Computed values

- reaction Rh(EtCp)(chd)* + O* → Rh(cyclo[C(CHCH3)CHCHCHCH])(chd)* + OH* on Rh(100), chd: 1,3-cyclohexadiene: optB88-vdW//rev-vdW-DF2 (remark: the same calculation in rev-vdW-DF2 missed its lab check) energy barrier measured from the isolated adsorbed reactants 0.86 eV
- elementary reaction Al(C₂H₅)₃Br(ads) + ZrBr₃(ads) → Al(C₂H₅)₂Br(ads) + Zr(C₂H₅)Br₃(ads) on the Al-terminated (110) surface of ZrAl₃ (D0_23): optB88-vdW//rev-vdW-DF2 (remark: the same calculation in rev-vdW-DF2 missed its lab check) energy barrier measured from the isolated adsorbed reactants 0.33 eV